Simulation summary

La2OSe2 (Ibam) | HSE | lattice constant a: 6.632 Å | lattice constant b: 12.10 Å | lattice constant c: 6.061 Å | density: 6.168 g/cm³ | mean distance to the nearest neighbour: 2.644 Å
HfZrTiSe₆ (P312, trigonal), P = 1.5 GPa | HSE06+D3(BJ) | volume: 21.9 Å³/atom
GeSi₅ (Imm2, orthorhombic), under uniaxial strain of -1.5% in the [010] direction | GGA-PBEsol | calculated smallest direct gap: 0.878 eV
CuHg₂TlTe₄ (Cm, monoclinic) | HISS | volume: 32.8 Å³/atom
Ga5N2As2Sb (R3m), -1% biaxial strain in the (0001) plane | r²SCAN | strain normal to the (0001) plane: 0.433 %
ordered LiBa₀.₅Sr₀.₅Sb (P-3m1, trigonal) | HSE | calculated band gap: 1.20 eV
LaLuCu₂O₂Se₂ (P4mm, tetragonal), (100)-plane biaxial strain: -2% | r²SCAN+D4 (remark: without LO-TO splitting) | top optical phonon: 512 cm-1
La2Fe2O3S2 (I4/mmm) | HSE | volume: 16.4 Å³/atom